DFT-r2SCAN run on Sc6Ru7Al16 (Fm-3m) finished: highest phonon frequency = 386 cm-1, mean phonon frequency = 235 cm-1, Debye temperature of the mean phonon frequency = 451 K, widest phonon gap = 12 cm-1, zero point energy = 43.7 meV/atom, isochoric specific heat at 298 K = 0.456 J/(g K)
r²SCAN+rVV10 run on HfP2S6 (Fdd2) finished: highest phonon frequency = 620 cm-1, mean phonon frequency = 271 cm-1, Debye temperature of the mean phonon frequency = 520 K, widest phonon gap = 102 cm-1, zero point energy = 50.4 meV/atom, isochoric specific heat at 298 K = 0.435 J/(g K)
DFT-r2SCAN run on BaSi4O9 (P321) finished: highest phonon frequency = 1132 cm-1, highest longitudinal phonon frequency at gamma = 1105 cm-1, mean phonon frequency = 522 cm-1, Debye temperature of the mean phonon frequency = 1001 K, widest phonon gap = 69 cm-1, zero point energy = 97.0 meV/atom
DFT-r2SCAN run on sodium orthogermanate (Na4GeO4) (P-1) finished: highest phonon frequency = 787 cm-1, highest longitudinal phonon frequency at gamma = 787 cm-1, mean phonon frequency = 307 cm-1, Debye temperature of the mean phonon frequency = 590 K, widest phonon gap = 222 cm-1, zero point energy = 57.2 meV/atom
DFT-r2SCAN run on Y3InC (Pm-3m) (remark: may be too low, without LO-TO splitting) finished: highest phonon frequency = 511 cm-1
DFT-r2SCAN run on wolframite-type ScNbO4 (P2/c) finished: highest phonon frequency = 850 cm-1, highest longitudinal phonon frequency at gamma = 850 cm-1, mean phonon frequency = 380 cm-1, Debye temperature of the mean phonon frequency = 728 K, widest phonon gap = 0 cm-1, zero point energy = 70.6 meV/atom
DFT-r2SCAN run on Ba2RhO3F (P4/nmm) (remark: may be too low, without LO-TO splitting) finished: highest phonon frequency = 610 cm-1
r²SCAN+U run on cubic Cr3B7O13Br finished: highest phonon frequency = 1276 cm-1, mean phonon frequency = 612 cm-1, Debye temperature of the mean phonon frequency = 1174 K, widest phonon gap = 9 cm-1, zero point energy = 113.8 meV/atom, isochoric specific heat at 298 K = 0.624 J/(g K)
DFT-r2SCAN run on ScZr6N8 (Fm-3m) finished: highest phonon frequency = 605 cm-1, mean phonon frequency = 356 cm-1, Debye temperature of the mean phonon frequency = 683 K, widest phonon gap = 51 cm-1, zero point energy = 66.2 meV/atom, isochoric specific heat at 298 K = 0.409 J/(g K)
r²SCAN+rVV10 run on Sr2HfS4 (Pbam) finished: highest phonon frequency = 344 cm-1, highest longitudinal phonon frequency at gamma = 344 cm-1, mean phonon frequency = 184 cm-1, Debye temperature of the mean phonon frequency = 352 K, widest phonon gap = 0 cm-1, zero point energy = 34.2 meV/atom
r²SCAN+rVV10 run on K3ScP2 (Ibam) finished: highest phonon frequency = 351 cm-1, highest longitudinal phonon frequency at gamma = 351 cm-1, mean phonon frequency = 158 cm-1, Debye temperature of the mean phonon frequency = 303 K, widest phonon gap = 26 cm-1, zero point energy = 29.4 meV/atom
DFT-r2SCAN run on K2Na2CeO4 (C2/m) finished: highest phonon frequency = 536 cm-1, highest longitudinal phonon frequency at gamma = 534 cm-1, mean phonon frequency = 240 cm-1, Debye temperature of the mean phonon frequency = 461 K, widest phonon gap = 0 cm-1, zero point energy = 44.7 meV/atom
DFT-r2SCAN run on Zn2Ge3O8 (C2/m) finished: highest phonon frequency = 789 cm-1, mean phonon frequency = 403 cm-1, Debye temperature of the mean phonon frequency = 772 K, widest phonon gap = 9 cm-1, zero point energy = 74.9 meV/atom, isochoric specific heat at 298 K = 0.490 J/(g K)
r²SCAN+U+rVV10 run on VO(SeO3)·H2O (P-1) finished: highest phonon frequency = 3698 cm-1, highest longitudinal phonon frequency at gamma = 3698 cm-1, mean phonon frequency = 672 cm-1, Debye temperature of the mean phonon frequency = 1289 K, widest phonon gap = 1798 cm-1, zero point energy = 124.9 meV/atom
DFT-r2SCAN run on Gd5Ru2O12 (C2/m) finished: highest phonon frequency = 716 cm-1, mean phonon frequency = 328 cm-1, Debye temperature of the mean phonon frequency = 630 K, widest phonon gap = 0 cm-1, zero point energy = 61.0 meV/atom, isochoric specific heat at 298 K = 0.318 J/(g K)
DFT-r2SCAN run on CuPtWO6 (Pc) finished: highest phonon frequency = 878 cm-1, highest longitudinal phonon frequency at gamma = 877 cm-1, mean phonon frequency = 382 cm-1, Debye temperature of the mean phonon frequency = 732 K, widest phonon gap = 63 cm-1, zero point energy = 71.0 meV/atom
DFT-r2SCAN run on UWB4 (Cmmm) finished: highest phonon frequency = 897 cm-1, mean phonon frequency = 449 cm-1, Debye temperature of the mean phonon frequency = 862 K, widest phonon gap = 164 cm-1, zero point energy = 83.5 meV/atom, isochoric specific heat at 298 K = 0.216 J/(g K)
r²SCAN+rVV10 run on C3H4N4 (P-1) finished: highest phonon frequency = 3374 cm-1, highest longitudinal phonon frequency at gamma = 3374 cm-1, mean phonon frequency = 1104 cm-1, Debye temperature of the mean phonon frequency = 2118 K, widest phonon gap = 1435 cm-1, zero point energy = 205.3 meV/atom
DFT-r2SCAN run on cubic perovskite CsCaF3 (Pm-3m) finished: highest phonon frequency = 454 cm-1, highest longitudinal phonon frequency at gamma = 454 cm-1, mean phonon frequency = 191 cm-1, Debye temperature of the mean phonon frequency = 367 K, widest phonon gap = 26 cm-1, zero point energy = 35.5 meV/atom
r²SCAN+rVV10 run on (O2)SnF5 (C2) finished: highest phonon frequency = 1805 cm-1, highest longitudinal phonon frequency at gamma = 1805 cm-1, mean phonon frequency = 315 cm-1, Debye temperature of the mean phonon frequency = 603 K, widest phonon gap = 1141 cm-1, zero point energy = 58.5 meV/atom
DFT-r2SCAN run on CaN (C2/m) (remark: may be too low, without LO-TO splitting) finished: highest phonon frequency = 1498 cm-1
DFT-r2SCAN run on magnesium metavanadate (MgV2O6) (C2/m) finished: highest phonon frequency = 1066 cm-1, highest longitudinal phonon frequency at gamma = 1066 cm-1, mean phonon frequency = 415 cm-1, Debye temperature of the mean phonon frequency = 795 K, widest phonon gap = 20 cm-1, zero point energy = 77.1 meV/atom
DFT-r2SCAN run on Hf3BN2 (Immm) finished: highest phonon frequency = 697 cm-1, mean phonon frequency = 336 cm-1, Debye temperature of the mean phonon frequency = 645 K, widest phonon gap = 194 cm-1, zero point energy = 62.6 meV/atom, isochoric specific heat at 298 K = 0.203 J/(g K)
r²SCAN+U run on CuNi9O10 (P-1) finished: highest phonon frequency = 571 cm-1, highest longitudinal phonon frequency at gamma = 571 cm-1, mean phonon frequency = 318 cm-1, Debye temperature of the mean phonon frequency = 610 K, widest phonon gap = 0 cm-1, zero point energy = 59.1 meV/atom